Simulation summary

Within RPBE ΔSCF on r2SCAN+rVV10 geometries, a C atom (bonded to H, 2 C and Hf; one of 7 alike) of intact adsorbed Hf(MeCp)2Me(OMe) on bare Mo(110) slab (surface concentration Γ = 0.65 nm⁻²) (remark: not checked against measurements; partly dissociated, with a bond stretched by over 18%; at best metastable, as a reacted form is lower) is found to have a core-level C 1s binding-energy shift (relative to C bonded to H, 2 C and Hf in gaseous Hf(MeCp)2Me(OMe), a weighted mean over 8 such atoms, after adding the adsorbate-free surface's work function) of -0.57 eV. A C atom (bonded to H and 2 C; one of 3 alike) of intact adsorbed pyridine on hydroxylated α-Al2O3(0001) (5.1 terminal OH/nm², 5.1 bridging OH/nm²) (surface concentration Γ = 0.73 nm⁻²) was studied in PBEsol ΔSCF on r2SCAN+rVV10 geometries (remark: not checked against measurements; a bond of the surface opens), where its C 1s core-level shift relative to C bonded to H and 2 C in gas-phase pyridine, averaged over 3 such atoms equals 0.48 eV. Within r2SCAN ΔSCF on r2SCAN+rVV10 geometries, a C atom (bonded to H and 2 N; C-N 1.33 to 1.34 Å) of intact adsorbed 1,2,4-triazole on hydroxylated monoclinic ZrO2 (-111) facet with 4.5 μ-OH groups per nm² (surface concentration Γ = 0.75 nm⁻²) (remark: not checked against measurements) is found to have a core-level C 1s binding-energy shift (relative to C bonded to H and 2 N in gaseous triazole, 1.32 and 1.34 Å from its heavy neighbours) of -0.98 eV, an initial-state part of the C 1s shift (relative to C bonded to H and 2 N in gaseous triazole, 1.32 and 1.34 Å from its heavy neighbours) of 0.28 eV and a final-state (screening) part of the C 1s shift (relative to C bonded to H and 2 N in gaseous triazole, 1.32 and 1.34 Å from its heavy neighbours) of -1.26 eV. A C atom (in C2H3O; bonded to O and C, and to 3 Ta of the surface) of reacted acetic acid (split into C2H3O (on Ta), O (on Ta) and H (on Ta)) on bare θ-TaN(0001), ending in Ta (surface concentration Γ = 1.12 nm⁻²) was studied in PBEsol ΔSCF on r2SCAN+rVV10 geometries (remark: not checked against measurements; the surface is metastable, as it has a lower form; other products may be lower), where its vacuum-referenced C 1s binding-energy shift (work function of the adsorbate-free surface added) vs. gas-phase AcOH (C bonded to 2 O and C) equals -4.84 eV. A C atom (in C6H18N3Ti; bonded to 3 H and N; one of 6 alike) of the adsorbed product of the step Ti(NMe2)4 → Ti(NMe2)3* + NMe2* on bare Ir(111) slab (surface concentration Γ = 0.98 nm⁻²) was studied in RPBE ΔSCF on r2SCAN+rVV10 geometries (remark: not checked against measurements; the product may have lower forms), where its core-level C 1s binding-energy shift (relative to C bonded to 3 H and N in gaseous Ti(NMe2)4, a mean over 8 such atoms, after adding the adsorbate-free surface's work function) equals -0.12 eV. Within HSE06 ΔSCF on r2SCAN geometries, a tin-for-gallium substitution adjacent to a carbon-for-arsenic substitution (SnGa–CAs) in GaAs (charge 0, atom: C with 3 Ga at 2.06 Å and 1 Sn at 2.21 Å, part of the defect) (remark: such values missed their lab check; one k-point can split like atoms by about 0.3 eV) is found to have a ΔEB(C 1s) relative to C_As (q = -1) of 0.53 eV. A C atom (in C5H7O2; bonded to 3 H and C; one of 2 alike) of reacted acetylacetone (enol) (split into C5H7O2 (on C) and H (on C)) on bare diamond(100), with symmetric dimers (2×1) (coverage 0.99 per nm²) was studied in r2SCAN ΔSCF on r2SCAN+rVV10 geometries (remark: not checked against measurements; other products may be lower), where its C 1s core-level shift relative to C bonded to 3 H and C in gas-phase Hacac, averaged over 2 such atoms equals -0.94 eV, its initial-state part of the C 1s shift (relative to C bonded to 3 H and C in gaseous Hacac, a mean over 2 such atoms) equals 0.59 eV and its final-state (screening) part of the C 1s shift (relative to C bonded to 3 H and C in gaseous Hacac, a mean over 2 such atoms) equals -1.53 eV. A C atom (in CH3O; bonded to 3 H and O) of the adsorbed product of the step MeOH → OMe* + H* (MeOH dissociates at a bond to H) on Ru(0001), with a quarter layer of O in hcp hollows (2×2) (coverage 0.99 per nm²) was studied in PBEsol ΔSCF on r2SCAN+rVV10 geometries (remark: not checked against measurements; the product may have lower forms), where its core-level C 1s binding-energy shift (relative to C bonded to 3 H and O in gaseous MeOH, after adding the adsorbate-free surface's work function) equals -1.44 eV. A C atom (in CH3; bonded to 3 H, and to Cu of the surface) of the adsorbed product of the step AlMe* → Al* + Me* (earlier: AlMe3 monomer dissociates at its bond to Me, then the fragment gives Me to the face) on bare Cu(111) slab (surface concentration Γ = 1.14 nm⁻²) was studied in PBEsol ΔSCF on r2SCAN+rVV10 geometries (remark: not checked against measurements; the product may have lower forms), where its ΔBE(C 1s) vs. C bonded to 3 H and Al in AlMe3(g) (adsorbate-free surface work function added) equals -1.94 eV. A C atom (in C12H30MoN4; bonded to 3 H and N; one of 4 alike) of reacted Mo(NtBu)2(NMe2)2 (split into C10H24MoN3 (on W) and C2H6N (on W)) on bare W(110) slab (surface concentration Γ = 0.67 nm⁻²) was studied in RPBE ΔSCF on r2SCAN+rVV10 geometries (remark: not checked against measurements; other products may be lower), where its core-level C 1s binding-energy shift (relative to C bonded to 3 H and N in gaseous Mo(NtBu)2(NMe2)2, after adding the adsorbate-free surface's work function) equals -0.84 eV. Within r2SCAN ΔSCF on r2SCAN+rVV10 geometries, a C atom (in a molecule with no bond to the surface; bonded to 3 H and C) of intact adsorbed (1,3-cyclohexadiene)(methylcyclopentadienyl)iridium on OH-terminated α-cristobalite SiO2(101) bearing 4.9 single Si–OH groups per square nanometer (surface concentration Γ = 0.61 nm⁻²) (remark: not checked against measurements) is found to have a core-level C 1s binding-energy shift (relative to C bonded to 3 H and C in gaseous Ir(MeCp)(chd)) of -0.29 eV, an initial-state part of the C 1s shift (relative to C bonded to 3 H and C in gaseous Ir(MeCp)(chd)) of 0.29 eV and a final-state (screening) part of the C 1s shift (relative to C bonded to 3 H and C in gaseous Ir(MeCp)(chd)) of -0.58 eV. Within PBEsol ΔSCF on r2SCAN+rVV10 geometries, a C atom (bonded to 3 H and C) of intact adsorbed HNEtMe on non-crystalline HfO2 carrying 6.7 OH per nm² of surface (surface concentration Γ = 0.84 nm⁻²) (remark: not checked against measurements; one small patch, and a learned potential made the glass) is found to have a core-level C 1s binding-energy shift (relative to C bonded to 3 H and C in gaseous HNEtMe) of -0.96 eV.